Simulation summary

Zr2Co2Au [P4/mbm], (100) surface, 6.9 Å film
functional: DFT-HSE06
density of states within about 0.2 eV of the Fermi level: 0.617 states/eV per atom

hexagonal BiC<sub>2</sub>Y<sub>4</sub>Zn [P-6m2]
functional: optPBE-vdW
density of states within about 0.2 eV of the Fermi level: 0.766 states/eV per atom

rhombohedral As<sub>2</sub>HfMg (11-20) surface [R-3m], 5.7 Å film
functional: MS1
density of states within about 0.2 eV of the Fermi level: 0.457 states/eV per atom

hexagonal GaMg<sub>2</sub> (10-10) surface [P-62m], 14.0 Å film
functional: PBEsol+D3(BJ)
density of states within about 0.2 eV of the Fermi level: 0.382 states/eV per atom

rhombohedral Hf<sub>6</sub>NO (11-20) surface [R-3], 11.0 Å film
functional: DFT-PBEsol
density of states within about 0.2 eV of the Fermi level: 0.768 states/eV per atom

Co<sub>2</sub>CuNi<sub>2</sub>, thin (10-10)-oriented layer, about 8 Å thick (on the ordered crystal's own axes)
functional: DFT-HSE06
density of states within about 0.2 eV of the Fermi level: 0.245 states/eV per atom
spin polarisation near the Fermi level: -10.39 %
largest spin moment on one atom: 2.220 μB

MnP-type PdSi [Pnma]
functional: rev-vdW-DF2
density of states within about 0.2 eV of the Fermi level: 0.244 states/eV per atom

hexagonal IrRhTa (10-10) surface [P6<sub>3</sub>/mmc], 3.8 Å film
functional: rMS-RPBEl
density of states within about 0.2 eV of the Fermi level: 0.809 states/eV per atom

hexagonal Au<sub>3</sub>Cu<sub>2</sub>Zr<sub>3</sub> (10-10) surface [P-62m], 17.8 Å film
functional: r²SCAN+D3(BJ)-ATM
density of states within about 0.2 eV of the Fermi level: 0.867 states/eV per atom

Al<sub>5</sub>Ni<sub>2</sub>, thin (001)-oriented layer, about 10 Å thick, with In for the outermost Al
functional: BEEF-vdW
remark: doubtful
density of states within about 0.2 eV of the Fermi level: 0.385 states/eV per atom

tetragonal Ca<sub>2</sub>Pd<sub>3</sub> (101) surface [P4/mbm], 10.7 Å film
functional: DFT-r2SCAN
density of states within about 0.2 eV of the Fermi level: 0.356 states/eV per atom

Ca<sub>3</sub>Sr<sub>4</sub>, thin (110)-oriented layer, about 10 Å thick ({110} on the underlying cubic axes), with Sc for the outermost Ca
functional: vdW-DF-cx
density of states within about 0.2 eV of the Fermi level: 1.917 states/eV per atom

monoclinic NbS<sub>10</sub>W<sub>4</sub> [Cm], 2D slab, 2 layers
functional: r²SCAN+D3(BJ)
density of states within about 0.2 eV of the Fermi level: 0.241 states/eV per atom

tetragonal CoFeMnNi [I-4m2]
functional: TASK
density of states within about 0.2 eV of the Fermi level: 0.821 states/eV per atom
mean Fermi velocity: 2.919 10⁵ m/s
spin polarisation near the Fermi level: -70.46 %
largest spin moment on one atom: 3.547 μB

monoclinic Ga<sub>2</sub>In<sub>2</sub>La<sub>3</sub> [C2/m]
functional: optB88-vdW
density of states within about 0.2 eV of the Fermi level: 0.804 states/eV per atom

cubic CrGeMnV (110) surface [F-43m], 6.1 Å film
functional: r²SCAN+rVV10
remark: doubtful
density of states within about 0.2 eV of the Fermi level: 0.561 states/eV per atom
spin polarisation near the Fermi level: -39.26 %
largest spin moment on one atom: 3.250 μB

Au4Cu3 [I4/mmm], (100) surface, 4.4 Å film
functional: WC
remark: doubtful
density of states within about 0.2 eV of the Fermi level: 0.339 states/eV per atom

rhombohedral Au<sub>3</sub>BaSi (11-20) surface [R3m], 13.5 Å film
functional: HSE03
remark: doubtful: the cells may differ in a second way, such as a distortion that only some of them made, so their differences needn't come from the stated change
density of states within about 0.2 eV of the Fermi level: 0.379 states/eV per atom

γ′-Co<sub>3</sub>Ta (311) surface, 4.3 Å film
functional: optB88-vdW
density of states within about 0.2 eV of the Fermi level: 1.416 states/eV per atom
spin polarisation near the Fermi level: -35.56 %
largest spin moment on one atom: 1.167 μB

orthorhombic GaMgRu (100) surface [Amm2], 6.3 Å film
functional: HISS
density of states within about 0.2 eV of the Fermi level: 0.490 states/eV per atom

hexagonal AlAuC<sub>2</sub>Nb<sub>4</sub> (11-20) surface [P-6m2], 4.7 Å film
functional: DFT-r2SCAN
density of states within about 0.2 eV of the Fermi level: 0.488 states/eV per atom

AgNbZr<sub>2</sub>, thin (110)-oriented layer, about 7 Å thick
functional: HSE12s
density of states within about 0.2 eV of the Fermi level: 1.179 states/eV per atom

orthorhombic NbO<sub>4</sub>Ti (100) surface [Pmma], 7.8 Å film
functional: r²SCAN+D3(BJ)
density of states within about 0.2 eV of the Fermi level: 0.172 states/eV per atom
spin polarisation near the Fermi level: 99.63 %
largest spin moment on one atom: 0.471 μB

rhombohedral NaS<sub>2</sub>Zr (11-20) surface [R-3m], 7.2 Å film
functional: DFT (LDA)
density of states within about 0.2 eV of the Fermi level: 0.385 states/eV per atom

Ti2Pt2In [P4/mbm], (100) surface, 11.0 Å film
functional: DFT-HSE06
density of states within about 0.2 eV of the Fermi level: 0.578 states/eV per atom

Sc2NiCu6 [C2/m], (100) surface, 10.9 Å film
functional: DFT-r2SCAN
density of states within about 0.2 eV of the Fermi level: 0.474 states/eV per atom

GeNi<sub>5</sub>, thin (100)-oriented layer, about 11 Å thick
functional: DFT-HSE06
density of states within about 0.2 eV of the Fermi level: 0.241 states/eV per atom
spin polarisation near the Fermi level: -7.94 %
largest spin moment on one atom: 0.877 μB

tetragonal Pd<sub>4</sub>Te (110) surface [P-42<sub>1</sub>c], 7.6 Å film
functional: HISS
density of states within about 0.2 eV of the Fermi level: 0.430 states/eV per atom

orthorhombic Ba<sub>3</sub>Rh [Cmcm]
functional: SOGGA
density of states within about 0.2 eV of the Fermi level: 0.930 states/eV per atom

Ru2PtNi [R3m], (11-20) surface, 5.3 Å film
functional: DFT-PBEsol
density of states within about 0.2 eV of the Fermi level: 1.488 states/eV per atom

Ti2Co2NiSi4 [P-3m1], (11-20) surface, 3.8 Å film
functional: HISS
density of states within about 0.2 eV of the Fermi level: 0.330 states/eV per atom

LuZnSn2, (100) film, about 8 Å thick, with Y for the outermost Lu
functional: DFT-HSE06
density of states within about 0.2 eV of the Fermi level: 0.430 states/eV per atom